Relaxed structures from a DFT study of interstitial C near the interface of SiO2 on 4H-SiC(11-20)

They can include metastable forms and reference structures, such as a clean host or a free molecule. Learned potentials proposed many of the starting structures, and made any amorphous part.

A periodic cell (C161H8O114Si212), relaxed in HSE06:
495
Lattice="10.6618 10.0772 0 -10.6618 10.0772 0 0.455 0.5969 26.1351" pbc="T T T"
C -2.554 12.194 0.544
C -4.249 9.523 0.623
C 6.498 9.514 0.592
Si -7.955 10.207 0.615
Si 2.816 10.228 0.627
C -7.857 12.136 0.595
C 2.839 12.152 0.598
C 8.11 12.228 0.567
Si 4.581 5.186 0.737
C -6.101 7.079 0.679
C 4.57 7.078 0.656
Si -4.312 7.626 0.685
Si 6.374 7.616 0.664
Si -2.545 10.291 0.732
Si 4.577 15.267 0.74
Si 1.014 2.623 0.771
C 0.93 4.522 0.789
C -4.323 4.608 0.846
Si -0.736 5.357 0.811
C -0.602 7.225 0.754
C -9.676 9.483 0.773
C 1.091 9.516 0.755
Si 8.168 10.337 0.768
Si 1.036 12.723 0.78
Si -4.328 12.803 0.786
Si 6.339 12.82 0.795
C 0.948 14.623 0.797
C -4.318 14.672 0.84
Si -0.725 15.465 0.795
C -0.574 17.334 0.79
Si 1.184 7.672 0.9
Si 1.209 17.72 0.986
Si -1.632 12.815 2.145
Si -1.633 2.735 2.168
C 3.686 4.545 2.249
C -3.379 7.111 2.238
C 7.284 7.109 2.234
Si 3.734 7.709 2.249
Si -1.605 7.775 2.247
C -7.015 9.615 2.188
C 3.699 9.613 2.192
C -1.64 9.661 2.239
Si -5.231 10.225 2.159
Si 5.481 10.221 2.162
Si 0.135 10.252 2.227
Si -6.97 12.733 2.19
Si 3.708 12.74 2.196
Si 0.137 0.144 2.28
C 0.126 2.036 2.27
C -1.626 4.624 2.293
Si -3.404 5.229 2.331
Si 1.915 5.156 2.296
Si -6.924 7.715 2.275
C 9.018 9.663 2.289
C -5.204 12.111 2.266
C 0.128 12.136 2.268
C 5.474 12.111 2.271
C 3.694 14.625 2.257
C -1.62 14.71 2.28
Si 1.923 15.232 2.314
Si -3.4 15.303 2.325
Si -1.601 17.852 2.267
C 1.995 7.028 2.378
C 2.018 17.1 2.445
C -4.309 9.619 3.724
C 6.364 9.615 3.738
Si 2.815 10.242 3.747
C -7.866 12.131 3.748
C 2.801 12.134 3.745
C -2.525 12.169 3.723
C 8.138 12.167 3.742
Si 1.017 2.674 3.802
C -4.306 4.572 3.828
C 1.021 4.557 3.826
Si -0.743 5.217 3.823
Si 4.583 5.195 3.787
C -6.032 7.1 3.793
C -0.735 7.117 3.793
C 4.621 7.096 3.776
Si -4.271 7.736 3.778
Si 1.047 7.719 3.827
Si 6.388 7.73 3.773
C -9.631 9.605 3.815
C 1.039 9.609 3.763
Si -7.862 10.239 3.761
Si -2.534 10.276 3.762
Si 8.13 10.273 3.797
Si -4.31 12.758 3.787
Si 1.018 12.755 3.802
Si 6.357 12.759 3.797
C -4.308 14.648 3.822
C 1.023 14.635 3.836
Si -0.744 15.291 3.822
Si 4.586 15.277 3.795
C -0.738 17.191 3.816
Si 1.043 17.795 3.87
Si 0.134 0.168 5.338
C 0.13 2.058 5.335
Si -1.641 2.695 5.307
C -1.638 4.582 5.342
C 3.692 4.571 5.321
Si -3.412 5.21 5.347
Si 1.919 5.201 5.343
C -3.397 7.106 5.319
C 7.259 7.103 5.318
Si -6.953 7.723 5.322
Si -1.629 7.736 5.322
Si 3.706 7.721 5.308
C -6.968 9.611 5.3
C -1.645 9.627 5.3
C 3.694 9.611 5.293
C 9.017 9.624 5.329
Si -5.195 10.244 5.287
Si 0.138 10.245 5.307
Si 5.466 10.243 5.29
C -5.196 12.136 5.319
C 0.131 12.134 5.329
C 5.466 12.136 5.323
Si -6.974 12.758 5.296
Si -1.642 12.77 5.295
Si 3.689 12.759 5.297
C 3.693 14.649 5.326
C -1.639 14.656 5.34
Si -3.414 15.283 5.343
Si -1.633 17.81 5.338
C 1.93 7.097 5.35
Si 1.92 15.277 5.354
C 1.934 17.172 5.379
C 4.59 7.099 6.841
Si -4.296 7.728 6.848
Si 6.363 7.727 6.846
C -4.306 9.616 6.832
C 1.023 9.615 6.847
C 6.353 9.615 6.836
Si -7.861 10.244 6.842
Si 2.8 10.244 6.834
Si -2.531 10.251 6.84
C -7.865 12.138 6.835
C -2.534 12.143 6.838
C 2.797 12.138 6.834
C 8.127 12.144 6.846
Si 1.021 2.687 6.868
C -4.304 4.576 6.872
C 1.027 4.575 6.874
Si -0.746 5.211 6.868
Si 4.583 5.204 6.855
C -6.068 7.099 6.851
C -0.74 7.107 6.856
Si 1.035 7.727 6.869
C -9.637 9.615 6.87
Si 8.128 10.25 6.856
Si -4.311 12.763 6.856
Si 1.02 12.761 6.865
Si 6.351 12.764 6.86
C 1.026 14.649 6.88
C -4.306 14.652 6.87
Si -0.747 15.286 6.869
Si 4.584 15.283 6.861
C -0.741 17.181 6.869
Si 1.034 17.803 6.889
C 0.127 2.065 8.408
Si -1.647 2.691 8.389
C -1.638 4.579 8.394
C 3.692 4.573 8.389
Si -3.412 5.209 8.399
Si 1.919 5.207 8.404
C -3.406 7.104 8.382
C 1.924 7.103 8.397
C 7.254 7.103 8.38
Si -6.962 7.724 8.381
Si -1.633 7.73 8.387
Si 3.698 7.724 8.371
C -6.974 9.612 8.379
C -1.646 9.619 8.377
C 3.685 9.613 8.373
C 9.016 9.618 8.39
Si -5.199 10.245 8.375
Si 0.13 10.249 8.386
Si 5.46 10.246 8.376
C -5.202 12.139 8.392
C 0.127 12.141 8.404
C 5.459 12.14 8.394
Si -6.979 12.761 8.374
Si -1.648 12.767 8.384
Si 3.682 12.762 8.374
C -1.639 14.654 8.395
C 3.693 14.65 8.393
Si -3.413 15.285 8.397
Si 1.919 15.283 8.41
C 1.926 17.178 8.412
Si -1.634 17.806 8.396
Si 0.13 20.326 8.401
Si 1.014 2.689 9.95
C -4.301 4.576 9.934
C 1.03 4.577 9.94
Si -0.744 5.21 9.921
Si 4.586 5.203 9.922
C -6.066 7.097 9.902
C -0.737 7.104 9.917
C 4.594 7.097 9.892
Si -4.294 7.728 9.913
Si 1.033 7.73 9.926
Si 6.367 7.727 9.91
C -9.647 9.621 9.937
C -4.315 9.617 9.914
C 1.013 9.622 9.925
C 6.346 9.617 9.914
Si -7.87 10.242 9.916
Si -2.539 10.248 9.912
Si 2.79 10.243 9.91
Si 8.122 10.248 9.92
C -7.875 12.134 9.9
C -2.543 12.142 9.92
C 2.786 12.135 9.899
C 8.118 12.142 9.923
Si -4.318 12.764 9.934
Si 1.012 12.766 9.948
Si 6.343 12.765 9.936
C -4.301 14.652 9.931
C 1.03 14.653 9.945
Si -0.744 15.286 9.923
Si 4.586 15.281 9.927
C -0.736 17.181 9.925
Si 1.035 17.806 9.938
C -3.38 7.105 11.438
C 7.282 7.104 11.434
Si -6.956 7.712 11.428
Si 3.703 7.713 11.416
C -1.657 9.623 11.445
C 3.676 9.604 11.446
Si -5.221 10.252 11.449
Si 5.439 10.252 11.446
Si -6.995 12.757 11.428
Si 3.666 12.758 11.428
C 0.109 2.081 11.508
Si -1.661 2.692 11.459
C -1.628 4.579 11.45
C 3.695 4.561 11.453
Si -3.405 5.208 11.462
Si 1.93 5.21 11.471
C 1.93 7.104 11.451
Si -1.612 7.736 11.451
C -6.984 9.602 11.452
C 9.006 9.622 11.453
Si 0.117 10.26 11.464
C -5.219 12.143 11.475
C 5.442 12.144 11.474
C 0.108 12.158 11.506
Si -1.662 12.769 11.457
C 3.696 14.639 11.459
C -1.629 14.656 11.452
Si -3.405 15.285 11.459
Si 1.93 15.287 11.477
C 1.932 17.181 11.463
Si -1.611 17.813 11.458
Si 0.119 20.336 11.474
C -6.01 7.035 12.896
C 4.648 7.036 12.881
Si -4.278 7.741 12.947
Si 6.381 7.74 12.938
C -7.931 12.111 12.904
C 2.73 12.113 12.903
C -4.285 4.57 13.013
C 1.079 4.622 13.04
Si -0.713 5.233 12.96
Si 4.596 5.159 12.993
C -0.709 7.115 12.991
Si 1.069 7.746 12.997
C -4.359 9.631 12.98
C 0.995 9.622 12.995
C 6.302 9.63 12.975
Si -7.897 10.232 12.984
Si -2.581 10.229 12.976
Si 2.76 10.234 12.976
Si 8.081 10.228 12.981
C -2.581 12.125 12.987
C 8.081 12.125 12.987
Si -4.335 12.764 13.03
Si 6.327 12.764 13.029
C -4.286 14.647 13.009
C 1.079 14.7 13.046
Si 4.597 15.235 13.001
Si -0.713 15.309 12.964
C -0.708 17.192 13
Si 1.074 17.822 13.01
C 0.998 19.698 13.007
Si 1.014 2.724 13.055
Si 1.013 12.802 13.055
Si -1.687 2.735 14.43
Si -6.801 7.685 14.392
Si 3.846 7.685 14.368
Si -7.096 12.675 14.424
Si 3.566 12.672 14.424
Si -1.688 12.811 14.433
C -1.627 4.615 14.466
Si -3.379 5.303 14.489
C -3.401 7.163 14.493
C 2.068 7.21 14.513
C 7.255 7.161 14.483
Si -1.642 7.705 14.512
C -6.948 9.527 14.48
C 3.706 9.526 14.469
C -1.677 9.56 14.453
C 8.983 9.56 14.462
Si 0.03 10.222 14.494
Si 10.693 10.219 14.505
C -1.631 14.69 14.468
Si -3.382 15.379 14.484
C 2.078 17.287 14.528
Si -1.647 17.781 14.518
C 0.058 2.041 14.584
C 3.72 4.5 14.572
Si 1.99 5.33 14.582
Si -5.218 10.225 14.57
Si 5.436 10.222 14.559
C -5.309 12.122 14.558
C 0.057 12.12 14.582
C 5.353 12.119 14.552
C 3.722 14.574 14.582
Si 1.991 15.406 14.592
H -2.169 9.936 15.357
H 8.49 9.935 15.365
H -7.79 12.167 15.623
H 2.875 12.159 15.623
O -5.901 7.272 15.728
O 4.737 7.261 15.7
O -4.235 5.008 15.848
O 0.961 5.066 15.81
O -0.961 6.93 15.834
O -7.607 9.485 15.785
O -4.461 9.47 15.821
O 0.558 9.472 15.843
O 3.053 9.478 15.777
O 6.185 9.462 15.81
O 5.475 12.765 15.848
O -4.24 15.089 15.842
O 0.955 15.145 15.815
O -0.974 17.003 15.843
Si -0.644 5.324 15.896
Si 6.268 7.816 15.936
Si 1.777 8.412 15.939
O -5.197 12.774 15.853
Si -0.651 15.397 15.901
O 0.559 19.542 15.853
O 0.333 2.445 15.968
Si -4.366 7.826 15.964
O -2.204 12.421 15.957
O 8.454 12.428 15.953
O 0.335 12.518 15.967
Si -5.682 14.363 15.973
Si 4.989 14.35 15.978
Si 1.785 18.49 15.952
Si -0.975 2.825 16.921
Si -0.971 12.893 16.927
O -1.058 4.441 17.201
O -1.061 14.51 17.203
O 1.636 7.618 17.325
O 1.672 17.7 17.345
O 4.336 4.612 17.404
O -3.719 7.494 17.418
O 6.866 7.467 17.398
O 4.357 14.654 17.417
O -0.971 2.096 18.325
O -0.958 12.166 18.332
Si 1.675 7.795 18.925
Si -3.513 8.115 18.913
Si 7.079 8.139 18.86
O 8.502 8.924 18.852
Si 1.671 17.913 18.942
O -2.092 8.899 18.983
Si -6.165 14.382 18.972
Si 4.523 14.378 18.99
O -4.842 9.008 19.142
O 5.776 9.066 19.109
O 3.241 8.05 19.22
O -7.439 8.128 19.272
O 0.579 8.916 19.328
O 4.03 12.901 19.334
O -6.796 12.959 19.298
O -4.603 14.365 19.347
O 0.53 19.022 19.268
O 6.074 14.48 19.403
O 3.652 10.447 19.61
O -6.86 10.502 19.626
O 1.342 6.465 19.797
Si 4.341 9.037 19.843
O 3.656 15.429 19.823
Si -1.377 2.142 19.881
O 3.72 5.387 19.857
Si -6.273 9.051 19.878
Si -1.341 12.215 19.897
O 1.341 16.611 19.852
Si -0.938 19.316 19.88
Si -0.859 9.229 20
O -3.447 7.08 20.142
O 7.119 7.099 20.085
O -2.893 12.558 20.114
O 7.741 12.596 20.091
O 1.677 1.922 20.297
Si -7.383 11.842 20.269
Si 3.306 11.835 20.272
O 1.725 12.118 20.28
O 9.594 10.746 20.411
O -0.984 10.763 20.45
Si -3.811 13.77 20.624
O -0.511 3.198 20.733
O -0.499 13.302 20.734
Si 6.855 13.813 20.652
Si 2.423 5.718 20.755
Si 2.423 15.828 20.78
O -1.128 18.457 21.217
Si 0.973 2.969 21.305
O 1.747 4.383 21.343
Si 0.983 13.101 21.321
O -2.979 14.975 21.285
O -2.931 4.883 21.352
O -0.945 8.442 21.398
O -6.078 8.685 21.437
O 4.54 8.663 21.403
O 1.722 14.527 21.404
Si -3.593 16.441 21.521
Si -3.483 6.374 21.594
O -4.838 13.293 21.75
O 3.761 11.82 21.82
O -6.955 11.892 21.822
O 5.82 13.321 21.767
O 2.935 6.637 21.993
O 3.03 16.714 21.989
O 5.55 6.34 22.084
O -5.001 6.4 22.162
Si -6.26 7.392 22.392
Si 4.335 7.374 22.36
O -2.546 7.025 22.735
Si -5.661 12.289 22.682
Si 5.037 12.268 22.682
O -2.724 17.139 22.685
Si -1.722 18.392 22.706
O 0.993 2.336 22.8
Si -1.672 8.375 22.83
O 1.02 12.421 22.797
O -4.77 11.003 23.017
O 5.986 11.004 22.979
O -2.673 9.592 23.156
O 8.157 9.608 23.25
O 0.42 16.939 23.549
C -0.117 17.997 23.633
O -6.282 7.882 23.928
O 4.372 7.876 23.894
Si 7.265 10.769 23.933
O -0.528 8.295 23.978
Si -3.477 10.744 23.95
O -2.592 12.103 23.969
O 8.127 12.136 23.964
O -6.119 12.991 24.05
O -0.602 3.822 24.098
O 4.559 12.944 24.058
O -0.619 13.841 24.083
Si 0.866 3.165 24.174
Si 0.872 13.232 24.184
O 0.493 19.06 24.255
O 2.236 4.036 24.357
O 2.253 14.092 24.365
O -3.062 4.572 24.474
O -3.057 14.635 24.466
Si -1.992 3.336 24.795
Si -2.011 13.377 24.779
Si 3.642 3.658 25.143
Si 3.664 13.729 25.138
Si -6.7 8.342 25.407
Si 3.969 8.341 25.379
Si -0.354 8.983 25.422
O -4.189 10.458 25.405
O 6.564 10.473 25.383
Si -2.894 5.802 25.542
O -3.212 7.419 25.49
O 7.463 7.4 25.474
O -6.838 9.976 25.492
O 3.896 9.981 25.491
Si -2.882 15.861 25.536
O 0.785 2.427 25.617
O 4.325 5.078 25.564
O 0.973 9.955 25.551
O -1.511 10.11 25.551
O 9.447 10.335 25.624
O 4.347 15.154 25.553
O -1.288 5.657 25.72
O 2.482 7.744 25.72
O 0.78 12.54 25.65
O -1.278 15.727 25.715
H -4.641 12.966 25.752
H 6.036 12.969 25.759
O 2.495 17.814 25.795
Si 0.081 19.475 25.779
H 1.909 5.517 26.053
H 1.933 15.612 26.061

A periodic cell (C161H8O114Si212, charge -1, net moment 1 μB), relaxed in HSE06:
495
Lattice="10.6618 10.0772 0 -10.6618 10.0772 0 0.455 0.5969 26.1351" pbc="T T T"
C -4.255 9.505 0.619
C 6.546 9.477 0.574
Si 2.823 10.223 0.636
C -7.868 12.121 0.617
C 2.835 12.139 0.606
C -2.566 12.17 0.559
C 8.08 12.187 0.638
Si 4.562 5.166 0.739
C -6.111 7.067 0.676
C 4.574 7.064 0.662
Si -4.322 7.606 0.676
Si 6.396 7.579 0.669
Si -7.932 10.2 0.659
Si -2.553 10.276 0.737
Si 4.575 15.262 0.744
Si 1.006 2.7 0.828
C -4.318 4.59 0.843
C 0.955 4.582 0.824
Si -0.723 5.365 0.823
C -0.598 7.231 0.763
C -9.662 9.534 0.775
C 1.097 9.51 0.765
Si 8.228 10.288 0.762
Si 1.028 12.701 0.783
Si -4.338 12.781 0.803
Si 6.327 12.8 0.825
C 0.936 14.57 0.802
Si 1.192 7.668 0.912
C -4.344 14.646 0.853
Si -0.745 15.404 0.863
C -0.632 17.174 0.883
Si 1.037 17.73 0.863
Si -1.644 2.722 2.193
C -3.386 7.1 2.235
C -7.003 9.604 2.211
C -1.647 9.649 2.247
C 3.716 9.604 2.194
Si -5.231 10.209 2.169
Si 0.131 10.239 2.234
Si 5.505 10.203 2.164
Si -6.981 12.725 2.208
Si 3.696 12.737 2.203
Si -1.65 12.783 2.169
Si -1.596 17.794 2.241
Si 0.13 0.139 2.277
C 0.108 2.038 2.307
C 3.684 4.537 2.267
C -1.627 4.617 2.296
Si -3.406 5.218 2.331
Si 1.927 5.171 2.321
C 7.265 7.079 2.256
Si -6.966 7.702 2.259
Si 3.745 7.702 2.257
Si -1.611 7.768 2.25
C 9.027 9.627 2.294
C -5.213 12.094 2.285
C 0.119 12.115 2.274
C 5.458 12.096 2.289
C -1.655 14.643 2.328
C 3.683 14.624 2.257
Si -3.414 15.274 2.339
Si 1.897 15.254 2.283
C 2.005 7.039 2.396
C 1.966 17.133 2.358
C -4.311 9.601 3.733
C 6.368 9.599 3.748
Si 2.82 10.235 3.747
C -2.537 12.138 3.746
Si 1.012 2.669 3.819
C -4.312 4.561 3.829
C 1.02 4.555 3.839
Si -0.744 5.209 3.826
Si 4.582 5.184 3.8
C -6.051 7.089 3.783
C -0.736 7.109 3.797
C 4.618 7.085 3.792
Si -4.287 7.72 3.772
Si 1.047 7.716 3.836
Si 6.388 7.711 3.78
C -9.636 9.596 3.81
C 1.041 9.602 3.77
Si -7.868 10.226 3.768
Si -2.54 10.256 3.773
Si 8.138 10.25 3.791
C -7.874 12.121 3.764
C 2.793 12.125 3.751
C 8.131 12.152 3.76
Si -4.316 12.741 3.801
Si 6.353 12.746 3.805
Si 1.011 12.753 3.797
C -4.318 14.628 3.842
C 1.017 14.633 3.826
Si -0.759 15.283 3.828
Si 4.575 15.269 3.789
C -0.759 17.177 3.848
Si 1.022 17.776 3.828
Si -1.644 2.683 5.312
C -1.641 4.572 5.346
C 3.687 4.561 5.334
Si -3.417 5.199 5.344
C -3.404 7.094 5.316
C 7.255 7.09 5.333
Si -6.964 7.71 5.312
Si -1.633 7.725 5.323
Si 3.704 7.712 5.314
C -6.972 9.6 5.307
C -1.644 9.612 5.308
C 3.693 9.602 5.297
C 9.015 9.613 5.335
Si -10.529 10.233 5.333
Si -5.2 10.23 5.291
Si 0.138 10.239 5.308
Si 5.468 10.232 5.292
C -5.203 12.121 5.333
C 0.127 12.127 5.332
C 5.46 12.125 5.331
Si -6.979 12.748 5.305
Si -1.648 12.759 5.302
Si 3.683 12.751 5.297
C 3.688 14.64 5.326
Si 1.912 15.272 5.34
Si -1.635 17.797 5.348
C 0.127 2.049 5.352
Si 1.917 5.194 5.353
C 1.928 7.09 5.361
C -1.644 14.641 5.357
Si -3.416 15.271 5.351
C 1.925 17.164 5.358
C -6.072 7.09 6.847
Si -4.3 7.717 6.844
C -4.308 9.604 6.836
C 6.352 9.606 6.841
Si -7.863 10.233 6.844
Si -2.533 10.24 6.843
Si 2.799 10.236 6.834
C -7.868 12.128 6.845
C -2.537 12.131 6.848
C 2.793 12.129 6.837
Si 1.019 2.677 6.875
C -4.308 4.567 6.873
C 1.024 4.566 6.884
Si -0.748 5.202 6.867
Si 4.582 5.196 6.861
C -0.743 7.098 6.86
C 4.588 7.09 6.85
Si 1.032 7.72 6.873
Si 6.361 7.717 6.851
C -9.638 9.604 6.869
C 1.022 9.608 6.852
Si 8.127 10.241 6.854
C 8.123 12.135 6.851
Si -4.313 12.752 6.862
Si 1.016 12.756 6.863
Si 6.348 12.755 6.861
C -4.309 14.64 6.88
C 1.024 14.642 6.878
Si -0.75 15.277 6.873
Si 4.58 15.274 6.855
C -0.743 17.171 6.884
Si 1.031 17.792 6.875
C 0.125 2.057 8.414
Si -1.649 2.682 8.384
C -1.639 4.571 8.395
C 3.691 4.565 8.396
Si -3.414 5.201 8.395
Si 1.919 5.2 8.407
C -3.407 7.095 8.382
C 1.923 7.096 8.403
C 7.254 7.094 8.388
Si -6.963 7.715 8.376
Si -1.634 7.722 8.386
Si 3.697 7.717 8.375
C -6.974 9.603 8.382
C -1.646 9.61 8.382
C 3.685 9.605 8.376
C 9.015 9.61 8.391
Si -5.2 10.236 8.376
Si 0.129 10.242 8.386
Si 5.459 10.238 8.376
C -5.204 12.13 8.399
C 0.125 12.134 8.406
C 5.455 12.132 8.396
Si -6.98 12.753 8.377
Si -1.65 12.759 8.386
Si 3.679 12.754 8.372
C -1.64 14.645 8.403
C 3.691 14.642 8.392
Si -3.413 15.277 8.4
Si 1.917 15.276 8.403
C 1.926 17.17 8.406
Si -1.633 17.797 8.399
Si 0.13 20.317 8.396
Si 1.014 2.682 9.948
C -4.301 4.569 9.932
C 1.031 4.571 9.945
Si -0.742 5.204 9.916
Si 4.587 5.197 9.924
C -6.066 7.09 9.9
C -0.735 7.098 9.919
C 4.595 7.09 9.899
Si -4.293 7.72 9.91
Si 1.034 7.724 9.928
Si 6.368 7.721 9.912
C -9.646 9.613 9.934
C -4.314 9.61 9.916
C 1.013 9.615 9.927
C 6.346 9.611 9.916
Si -7.87 10.234 9.915
Si -2.539 10.241 9.913
Si 2.79 10.236 9.909
Si 8.122 10.24 9.915
C -7.875 12.127 9.904
C -2.544 12.134 9.925
C 2.784 12.128 9.9
C 8.115 12.135 9.914
Si -4.318 12.757 9.936
Si 1.012 12.76 9.945
Si 6.341 12.758 9.932
C -4.301 14.645 9.937
C 1.03 14.647 9.944
Si -0.743 15.278 9.924
Si 4.586 15.274 9.922
C -0.734 17.172 9.929
Si 1.036 17.798 9.932
Si -1.661 2.686 11.437
C -1.626 4.575 11.444
C -3.377 7.099 11.437
C 7.284 7.098 11.438
Si -6.954 7.707 11.424
Si 3.706 7.708 11.421
C -1.654 9.618 11.447
C 3.678 9.598 11.445
C 9.009 9.615 11.448
Si -5.219 10.245 11.447
Si 5.44 10.247 11.444
Si -6.994 12.751 11.429
Si 3.665 12.753 11.425
C 0.109 2.075 11.504
C 3.698 4.556 11.457
Si -3.403 5.203 11.455
Si 1.933 5.205 11.472
C 1.933 7.099 11.456
Si -1.609 7.732 11.451
C -6.982 9.597 11.452
Si 0.12 10.254 11.463
C -5.219 12.137 11.477
C 5.437 12.138 11.472
C 0.109 12.153 11.506
Si -1.661 12.762 11.458
C -1.627 14.65 11.456
C 3.697 14.634 11.456
Si -3.403 15.279 11.46
Si 1.932 15.282 11.472
C 1.935 17.174 11.46
Si -1.607 17.806 11.456
Si 0.121 20.329 11.466
Si -0.706 5.233 12.949
C -6.008 7.032 12.894
C 4.653 7.031 12.89
Si -4.276 7.735 12.944
Si 6.385 7.736 12.94
C -7.93 12.106 12.905
C 2.732 12.109 12.904
C 8.072 12.117 12.947
Si 1.016 2.721 13.047
C -4.284 4.566 13.007
C 1.084 4.62 13.043
Si 4.599 5.154 12.994
C -0.702 7.112 12.991
Si 1.077 7.742 13
C -4.357 9.625 12.979
C 1.001 9.618 12.995
C 6.304 9.626 12.974
Si -7.896 10.227 12.981
Si -2.579 10.221 12.976
Si 2.766 10.231 12.973
Si 8.082 10.222 12.969
C -2.58 12.119 12.99
Si -4.334 12.759 13.028
Si 6.324 12.761 13.02
C -4.283 14.642 13.011
C 1.084 14.696 13.044
Si 4.598 15.232 12.995
Si -0.709 15.305 12.962
C -0.703 17.186 12.999
Si 1.078 17.816 13.006
C 1.001 19.691 12.998
Si 1.016 12.799 13.05
Si -1.694 2.736 14.365
C -1.622 4.611 14.445
Si -6.799 7.681 14.39
Si 3.862 7.683 14.383
Si -7.096 12.671 14.423
Si 3.569 12.672 14.423
Si -1.685 12.808 14.431
Si -3.374 5.298 14.477
C -3.397 7.158 14.49
C 2.078 7.209 14.524
C 7.263 7.16 14.484
Si -1.637 7.694 14.514
C -6.946 9.523 14.478
C 3.718 9.526 14.465
C -1.674 9.552 14.453
C 8.984 9.555 14.453
Si 0.03 10.223 14.485
Si 10.692 10.213 14.487
C -1.624 14.687 14.468
Si -3.373 15.378 14.48
C 2.08 17.285 14.53
Si -1.64 17.777 14.514
C 0.043 2.032 14.554
C 3.724 4.496 14.574
Si 1.991 5.326 14.591
Si -5.217 10.219 14.564
Si 5.447 10.223 14.558
C -5.308 12.117 14.554
C 0.059 12.119 14.574
C 5.356 12.12 14.553
C 3.726 14.574 14.578
Si 1.995 15.404 14.589
H -2.163 9.93 15.358
H 8.495 9.934 15.357
H -7.79 12.167 15.625
H 2.876 12.161 15.621
O -5.897 7.269 15.725
O 4.761 7.272 15.719
O -4.222 4.999 15.839
O 0.959 5.052 15.819
O -0.964 6.905 15.836
O -7.6 9.483 15.785
O -4.459 9.468 15.817
O 0.56 9.483 15.836
O 3.059 9.494 15.769
O 6.2 9.469 15.811
O -5.185 12.768 15.848
O -4.223 15.084 15.84
O 0.962 15.142 15.815
O -0.964 17 15.84
O 0.563 19.549 15.84
O 0.28 2.43 15.945
Si -0.65 5.296 15.892
Si 6.298 7.825 15.948
Si 1.784 8.432 15.93
O 8.386 12.422 15.852
O 5.464 12.765 15.853
Si -0.644 15.394 15.9
Si -4.362 7.824 15.96
O -2.196 12.416 15.956
O 0.343 12.515 15.959
Si -5.665 14.357 15.962
Si 4.994 14.356 15.973
Si 1.786 18.494 15.953
Si -1.065 2.782 16.855
Si -0.959 12.887 16.922
O -1.094 4.391 17.178
O -1.051 14.504 17.202
O 1.652 7.679 17.336
O 4.368 4.617 17.39
O -3.716 7.498 17.417
O 6.953 7.495 17.396
O 4.377 14.696 17.409
O 1.665 17.725 17.357
O -1.205 1.941 18.184
O -0.936 12.154 18.325
Si 1.662 7.972 18.916
Si -3.516 8.126 18.911
Si 7.158 8.143 18.877
O 8.54 8.994 18.922
Si 4.557 4.44 18.971
O -2.112 8.935 18.984
Si 4.525 14.483 18.993
Si 1.674 17.985 18.951
O -4.84 9.014 19.142
O 5.827 9.02 19.11
O 3.199 8.316 19.228
O -7.462 8.303 19.256
O 0.534 9.067 19.28
O 0.539 19.087 19.281
O -6.72 13.125 19.414
O 3.863 13.1 19.397
O -4.551 14.513 19.37
O 6.081 14.461 19.401
O 3.955 10.642 19.617
O 3.79 5.632 19.722
O -6.703 10.643 19.689
Si -1.409 2.18 19.759
O 1.362 6.661 19.808
O 3.748 15.632 19.79
Si -6.254 9.135 19.898
Si 4.414 9.144 19.859
Si -1.341 12.265 19.883
O 1.378 16.679 19.866
Si -0.897 19.408 19.945
Si -0.894 9.299 20.004
O 1.728 2.013 20.142
O -3.436 7.081 20.13
O 7.248 7.099 20.094
O -2.885 12.646 20.059
O 7.737 12.594 20.149
O -0.464 3.399 20.227
Si 3.322 11.912 20.304
Si -7.337 11.954 20.296
O 1.716 12.015 20.303
O 9.68 10.867 20.421
O -1.063 10.817 20.487
Si -3.799 13.832 20.632
Si 2.498 5.883 20.657
O -0.458 13.345 20.686
Si 6.849 13.822 20.674
Si 2.473 15.874 20.76
Si 0.947 3.173 20.959
O 1.835 4.497 21.081
Si 1.015 13.098 21.286
O 1.822 14.498 21.277
O -1.042 18.587 21.309
O -2.933 4.895 21.361
O -0.933 8.487 21.39
O -6.09 8.707 21.443
O 4.574 8.737 21.413
O -2.948 14.984 21.352
Si -3.502 16.478 21.549
Si -3.473 6.393 21.592
O -4.846 13.297 21.712
O 5.805 13.344 21.782
O 3.724 11.897 21.865
O -7.016 11.985 21.882
O 3.008 6.689 21.967
O 3.037 16.718 22.019
O 5.629 6.429 22.082
O -4.987 6.435 22.165
O 0.694 2.673 22.437
Si -6.255 7.416 22.407
Si 4.396 7.437 22.362
O -2.515 7.036 22.716
Si -5.66 12.32 22.69
Si 5.027 12.296 22.71
O -2.61 17.155 22.701
Si -1.661 8.399 22.827
O 1.023 12.462 22.774
Si -1.655 18.442 22.794
O -4.775 11.02 22.997
O 5.959 11.014 22.98
O -2.683 9.597 23.152
O 8.136 9.623 23.28
O 0.39 16.987 23.751
C -0.076 18.086 23.776
O -6.267 7.908 23.936
O 4.395 7.901 23.902
Si -3.488 10.753 23.947
Si 7.231 10.773 23.944
Si 0.939 2.884 23.993
O -0.517 8.313 23.973
O -2.596 12.102 23.979
O 8.091 12.135 23.988
O -6.045 13.021 24.076
O 4.579 12.959 24.095
O -0.63 13.823 24.07
Si 0.866 13.239 24.182
O 0.633 19.148 24.221
O 2.218 3.821 24.357
O 2.256 14.088 24.356
O 1.225 1.408 24.545
O -0.441 3.507 24.524
O -2.953 4.521 24.494
O -3.081 14.616 24.47
Si -2.013 13.378 24.799
Si -1.974 3.236 24.92
Si 3.64 3.6 25.166
Si 3.653 13.733 25.157
Si 0.517 20.345 25.327
Si -6.724 8.338 25.419
Si 3.98 8.342 25.394
Si -0.347 8.983 25.43
O -4.192 10.449 25.4
O 6.553 10.445 25.389
Si -2.857 5.774 25.55
O -3.207 7.388 25.489
O 7.461 7.353 25.477
O -6.821 9.976 25.527
O 3.899 9.981 25.497
O 4.261 5.058 25.581
O 0.982 9.951 25.558
O -1.507 10.104 25.557
O 9.602 10.511 25.597
O 0.783 12.527 25.637
O 4.341 15.154 25.559
Si -2.88 15.821 25.562
O -1.248 5.669 25.714
O 2.49 7.746 25.726
O 2.463 17.832 25.749
H -4.655 12.931 25.779
H 6.045 12.952 25.776
O -1.3 15.586 25.784
H 1.922 5.536 26.064
H 1.871 15.589 26.05
